{"compound": "triclinic Ge6SSe4Te", "space_group": "P1, No. 1", "system": "neutral antisite selenium on the germanium sublattice (site 6 of 6), 24-atom cell", "method": "DFT (PBEsol)", "avg. 1NN radial relaxation around the defect (+ outward, − inward) [Å]": 0.120, "displacement d_max of the most displaced host atom [Å]": 0.356}
{"compound": "tetragonal dimanganese boride (Mn2B)", "space_group": "I4/mcm, No. 140", "system": "(101) surface, 7.9 Å film", "method": "MACE-MPA-0 (machine-learned potential)", "E_surf [J/m²]": 2.91}
{"compound": "rhombohedral Ag6Cu", "space_group": "R-3m, No. 166", "method": "WC", "electronic density of states near the Fermi level (within about 0.2 eV) [states/eV per atom]": 0.265}
{"compound": "Fe5Ir", "space_group": "P4/mmm", "system": "(101) surface, 10.7 Å film", "method": "r2SCAN+rVV10", "work function Φ [eV]": 4.19}
{"compound": "CuCo2Ge2", "space_group": "P2/c", "system": "Al substituting for Ge (9-fold site), 1 in 12", "method": "DFT (r2SCAN)", "electronic density of states near the Fermi level (within about 0.4 eV) [states/eV per atom]": 0.460, "electron spin polarization in an energy window around EF [%]": -3.84, "net spin magnetic moment per cell [μB]": 5.017, "highest spin moment of any atom [μB]": 0.803}
{"compound": "tetragonal Y5PdAl4(110) surface", "space_group": "P4/mmm, No. 123", "system": "10.0 Å film", "method": "DFT (PBEsol)", "calculated E_gap [eV]": 0.00}
{"compound": "tetragonal Pd2ZnIn2(100) surface", "space_group": "P4/mbm, No. 127", "system": "3.4 Å film", "method": "optPBE-vdW", "electronic density of states near the Fermi level (within about 0.2 eV) [states/eV per atom]": 0.560}
{"compound": "orthorhombic ordered Sn0.75Ge0.25O2(010) surface", "space_group": "Immm, No. 71", "system": "9.9 Å film", "method": "TASK", "ionisation energy [eV]": 7.36}
{"compound": "PdNi2Al3", "space_group": "P4/mmm", "system": "(110) surface, 4.1 Å film", "method": "DFT (PBEsol)", "work function Φ [eV]": 4.85}
{"compound": "trigonal Sc2CuGa3(11-20) surface", "space_group": "P3m1, No. 156", "system": "6.3 Å film", "method": "HISS", "remark": "doubtful: it includes the strain energy of another functional's geometry", "E_surf [J/m²]": 1.57}
{"compound": "tetragonal CaTaPd6", "space_group": "P4/mmm, No. 123", "system": "substitutional indium impurity at the palladium site (next to 4 Ca and 8 Pd), 1 in 24", "method": "DFT (r2SCAN)", "lattice parameter along the a axis [Å]": 4.042, "unit-cell parameter c [Å]": 7.930, "average of the 12 shortest interatomic distances from the doping site [Å]": 2.947, "per-atom volume change ΔV/V0 [%]": 0.726}
{"compound": "tetragonal perovskite strontium hafnate", "system": "substitutional tantalum impurity at the hafnium site, 12.5% Ta", "method": "hybrid DFT (HSE06)", "remark": "doubtful", "net spin magnetic moment per cell [μB]": 1, "highest spin moment of any atom [μB]": 0.328}
{"compound": "SiBiTe3", "system": "2D form", "method": "r2SCAN+rVV10", "EA [eV]": 3.90}
{"compound": "orthorhombic Zn7SSe6", "space_group": "Imm2, No. 44", "system": "neutral zinc interstitial, 28-atom cell, from the pure elements", "method": "optB88-vdW", "remark": "doubtful: it includes the strain energy of another functional's geometry", "formation enthalpy [eV]": 2.90}
{"compound": "monoclinic Mg2La8Ag4ZnCu", "space_group": "P2/m, No. 10", "method": "r2SCAN+D4", "electronic density of states near the Fermi level (within about 0.4 eV) [states/eV per atom]": 0.967}
{"compound": "La4As3N", "space_group": "Pm-3m", "method": "LAK", "remark": "doubtful: it includes the strain energy of another functional's geometry", "E_form [eV atom⁻¹]": -1.45}
{"compound": "monoclinic PbCd3S4", "space_group": "Pm, No. 6", "system": "neutral missing cadmium atom (site 1 of 3), 32-atom cell", "method": "DSH", "calculated electronic gap between occupied and empty levels [eV]": 1.193, "net spin magnetic moment per cell [μB]": 2, "highest spin moment of any atom [μB]": 0.629}
{"compound": "Ni3Sn-type La3Al", "space_group": "P63/mmc", "system": "(0001) surface, 8.1 Å film", "method": "DFT (PBEsol)", "calculated E_gap [eV]": 0.00, "experiment": "bulk La3Al (P63/mmc): band gap = 0 eV (a metal, no gap)"}
{"compound": "orthorhombic HgZn2O3", "space_group": "Fdd2, No. 43", "method": "SevenNet-0 (machine-learned potential)", "arithmetic mean of the Voigt and Reuss shear moduli [GPa]": 27.50, "E_Hill [GPa]": 76.34, "Hill-averaged Poisson ratio": 0.388}
{"compound": "zirconium disulfide (ZrS2)", "system": "substitutional vanadium impurity at the zirconium site in a sheet, 11.1% V", "method": "DFT (r2SCAN)", "net spin magnetic moment per cell [μB]": 1, "highest spin moment of any atom [μB]": 1.119}
{"compound": "orthorhombic SrAuP", "space_group": "Cmc2_1, No. 36", "method": "DFT (PBEsol)", "K0 [GPa]": 46}
{"compound": "cubic strontium nitride fluoride (Sr2NF)", "space_group": "Fd-3m, No. 227", "system": "(001) surface, 5.3 Å film", "method": "vdW-DF2", "ionisation energy [eV]": 2.82}
{"compound": "tetragonal WRu3CoSi5", "space_group": "P4mm, No. 99", "system": "substitutional copper impurity at the ruthenium site (next to 1 Co, 4 Ru, 8 Si and 1 W), 1 in 12", "method": "r2SCAN+SOC", "electronic density of states near the Fermi level (within about 0.4 eV) [states/eV per atom]": 0.432}
{"compound": "rhombohedral GdCuO2", "space_group": "R-3m, No. 166", "method": "DFT (r2SCAN)", "E_form [eV atom⁻¹]": -2.50}
{"compound": "orthorhombic ordered Ta0.5Nb0.5Pd5Ag2", "space_group": "Cmmm, No. 65", "method": "DFT (r2SCAN)", "cell volume per atom [A^3/atom]": 15.7}
{"compound": "tetragonal Rb2KTcO4(100) surface", "space_group": "I-4, No. 82", "system": "9.5 Å film", "method": "SCAN+rVV10", "remark": "doubtful: it includes the strain energy of another functional's geometry", "E_surf [J/m²]": 0.46}
{"compound": "Zr2MnIr2CuAl2", "space_group": "P-4m2", "system": "Pt substituting for Ir (site 1 of 2), 1 in 8", "method": "hybrid DFT (HSE06)", "energy of substitution [eV]": -0.23}
{"compound": "triclinic Al2Ga4N2P3As", "space_group": "P1, No. 1", "method": "PET-OMat-S+D3(BJ) (machine-learned potential)", "cell volume per atom [A^3/atom]": 17.1}
{"compound": "tetragonal tetratantalum hafnium pentacarbide (HfTa4C5)", "space_group": "I4/m, No. 87", "system": "substitutional fluorine impurity at the carbon site (next to 2 Hf and 4 Ta), 1 in 15", "method": "DFT (PBEsol)", "energy of substitution [eV]": -1.32}
{"compound": "tetragonal Sc3RhGa2", "space_group": "P4/mmm, No. 123", "system": "neutral antisite scandium on the rhodium sublattice, 24-atom cell, from the pure elements", "method": "r2SCAN+SOC", "remark": "doubtful: it includes the strain energy of another functional's geometry", "formation enthalpy [eV]": 3.01}
{"compound": "rhombohedral SnSi8C(11-20) surface", "space_group": "R3m, No. 160", "system": "7.5 Å film", "method": "SCAN+rVV10", "remark": "doubtful: it includes the strain energy of another functional's geometry", "E_surf [J/m²]": 1.04}
{"compound": "orthorhombic CaScHf2N4(110) surface", "space_group": "Imma, No. 74", "system": "9.1 Å film", "method": "r2SCAN+D3(BJ)-ATM", "E_surf [J/m²]": 1.51}